Formula, Space group, Theory, Result
Pb2Hf2ScN2, P-3m1, r2SCAN, formation energy per atom -1.2 eV atom⁻¹
ReMo2AuBi4O16, P1, HSE06, calculated band gap 1.7 eV
RhSiSe, P21/c, r2SCAN, calculated density 6.77 g/cm³; E_compound − E_competing phases 28 meV/atom; cohesive energy 4.87 eV atom⁻¹
Ta3TiLiN5, Cmcm, r2SCAN, volume per atom 10 Å³/atom